Within CCSD(T)//ωB97M-V, the gas-phase reaction CH3NC(CH3)NCO → CH3NCCH2 + NHCO (remark: the same calculation in ωB97M-V missed its lab check on main-group barriers) is found to have an enthalpy of activation at 298 K for a single step of 178.1 kJ/mol.